Simulation summary

crystal	space group	theory	remark	total magnetic moment per atom [μ_B/atom]
FePd2Pt5	I4/mmm	r2SCAN	-	0.74
MnFe8	I4/mmm	r2SCAN	-	0.00
LuPO4	I41/a	HSE06	-	0.00
Na4ZrSe4	P42/nmc	r2SCAN+rVV10	-	0.00
CrP2Se6	R3	r2SCAN+rVV10	-	0.22
Fe5AlSi4	P212121	r2SCAN	-	0.64
hexagonal YSi2	-	r2SCAN	-	0.00
orthorhombic LaYO3	-	HSE06	-	0.00
Pr2VSbO8	I-4m2	r2SCAN	4f moments left out	0.00
CuCdAlTe3	C2221	r2SCAN+rVV10	-	0.00
Pr5Si4	P41212	r2SCAN	4f moments left out	0.22
Cr2Te4O11	P21/c	r2SCAN+U	-	0.00
Ti6ON2	Pnnm	r2SCAN+rVV10	-	0.00
SrAl2Sb2O7	R-3	r2SCAN+rVV10	-	0.00
Sc2Ni6Si	C2/m	r2SCAN	-	0.00
Y4ZrN5	I4/m	r2SCAN	-	0.00
Sc6IrAg5	Cmmm	r2SCAN	-	0.00
Sc12Ni5Al	Immm	r2SCAN	-	0.00
K4UO5	P-1	r2SCAN	-	0.00
Zr5TcZn4	P4/mmm	r2SCAN	-	0.00
BaMgGe	P4/nmm	r2SCAN	-	0.00
HoCo4Ni	P-6m2	r2SCAN	4f moments left out	1.12
Cs2ZrSe3	Cmcm	r2SCAN+rVV10	-	0.00
ZrV15P64	C2	r2SCAN	-	0.01
Ti3SiC	Pm-3m	r2SCAN	-	0.00
Ba8BiCr7F40	P1	r2SCAN+U	the magnetic order is undecided	0.05
NdCuOTe	P4/nmm	r2SCAN+rVV10	4f moments left out	0.00
CdRu15C64O64	C2/m	r2SCAN+rVV10	-	0.00
ScPt2Si	Cmcm	r2SCAN	-	0.00
GdPtZn2	Cmcm	r2SCAN	-	1.84
UPd5Al2	I4/mmm	r2SCAN	the magnetic order is undecided	0.32
Mn5Si3-type Y5Si3	-	r2SCAN+rVV10	-	0.00